Computed values

V4Si5As3 in P4mm was studied in r2SCAN meta-GGA, where its net moment equals 0.00 μB per atom. Within r2SCAN meta-GGA, CaSc$_{4}$InN$_{3}$ in Cmcm, orthorhombic is found to have a net moment of 0.00 μB per atom. Mg$_{7}$Fe$_{2}$O$_{9}$ in C2, monoclinic was studied in r2SCAN+U, where its net moment equals 0.00 μB per atom. BaHgTe$_{2}$ in Pca2$_{1}$, orthorhombic was studied in r2SCAN+rVV10, where its net moment equals 0.00 μB per atom. Th$_{3}$W$_{4}$N$_{12}$ in Im$\bar{3}$, cubic was studied in r2SCAN meta-GGA, where its net moment equals 0.00 μB per atom. Within r2SCAN meta-GGA, CsSc2Zr2N5 in Cmmm is found to have a net moment of 0.00 μB per atom. zinc-blende Sn$_{0.5}$Si$_{0.5}$ was studied in r2SCAN meta-GGA, where its net moment equals 0.00 μB per atom. Lu$_{4}$Hf$_{3}$S$_{12}$ in C2/m, monoclinic was studied in r2SCAN+D4, where its net moment equals 0.00 μB per atom. MoBe$_{31}$C$_{16}$ in I$\bar{4}$3m, cubic was studied in r2SCAN meta-GGA, where its net moment equals 0.00 μB per atom. LaMn$_{2}$SiN in Cmcm, orthorhombic was studied in r2SCAN meta-GGA, where its net moment equals 0.00 μB per atom. Ag$_{15}$ZnSiP$_{15}$N$_{32}$ in I$\bar{4}$, tetragonal was studied in r2SCANh, where its net moment equals 0.00 μB per atom. Within r2SCAN meta-GGA, ordered BeSiAs$_{0.5}$P$_{1.5}$ in C2, monoclinic is found to have a net moment of 0.00 μB per atom. Within r2SCAN meta-GGA, Ag$_{3}$HgAl$_{2}$ in P$\bar{6}$m2, hexagonal is found to have a net moment of 0.00 μB per atom. Lu$_{2}$YC in Immm, orthorhombic was studied in r2SCAN+D4, where its net moment equals 0.00 μB per atom. Within r2SCAN+rVV10, CaTb$_{6}$PtI$_{12}$ in R$\bar{3}$, rhombohedral (remark: 4f moments left out) is found to have a net moment of 0.00 μB per atom. Within r2SCAN meta-GGA, Ca$_{4}$N$_{2}$F in R$\bar{3}$m, rhombohedral is found to have a net moment of 0.00 μB per atom. Within r2SCAN meta-GGA, LaV$_{2}$N$_{4}$ in Cmcm, orthorhombic is found to have a net moment of 0.00 μB per atom. Zr$_{5}$Se$_{8}$ in Cm, monoclinic was studied in r2SCAN+rVV10, where its net moment equals 0.00 μB per atom. MnAlN$_{2}$ in P3m1, trigonal was studied in r2SCAN meta-GGA (remark: the magnetic order is undecided), where its net moment equals 0.00 μB per atom. Within r2SCAN+rVV10, KCdAs in P4/nmm, tetragonal is found to have a net moment of 0.00 μB per atom. Within r2SCAN meta-GGA, Ruddlesden–Popper Na$_{2}$La$_{2}$Ti$_{3}$O$_{10}$ is found to have a net moment of 0.00 μB per atom. Mo$_{2}$Os$_{2}$N in P6$_{3}$/mmc, hexagonal was studied in r2SCAN meta-GGA, where its net moment equals 0.00 μB per atom. Within r2SCAN meta-GGA, Zn$_{4}$TiGe$_{2}$SiN$_{8}$ in P2, monoclinic is found to have a net moment of 0.00 μB per atom. Within r2SCAN meta-GGA, Ti7C6 in R-3m (remark: the magnetic order is undecided) is found to have a net moment of 0.08 μB per atom. ZrV$_{17}$B$_{36}$ in P6/mmm, hexagonal was studied in DFT (PBEsol), where its net moment equals 0.00 μB per atom. Within r2SCAN meta-GGA, TaRh4 in I4/m is found to have a net moment of 0.00 μB per atom. KSc21B24Sb6O2N4 in P-62m was studied in DFT (PBEsol), where its net moment equals 0.00 μB per atom. Within r2SCAN+rVV10, RbIn2Te4 in C2/m is found to have a net moment of 0.00 μB per atom. Within r2SCAN meta-GGA, Ti$_{5}$ON$_{3}$ in R$\bar{3}$m, rhombohedral (remark: the magnetic order is undecided) is found to have a net moment of 0.09 μB per atom. Within r2SCAN+rVV10, CuIn$_{31}$P$_{31}$At in R3m, rhombohedral is found to have a net moment of 0.00 μB per atom. Within r2SCANh, Cu$_{5}$AuGe$_{5}$BO$_{18}$ in P1, triclinic is found to have a net moment of 0.00 μB per atom. Within SCAN, Mn$_{3}$SbON$_{3}$ in R3m, rhombohedral is found to have a net moment of 0.00 μB per atom.